[PET-OMat-S (machine-learned potential)] MnFeF₄ (Cmmm): arithmetic mean of the Voigt and Reuss shear moduli = 29.88 GPa, Young's modulus (Voigt–Reuss–Hill average) = 80.38 GPa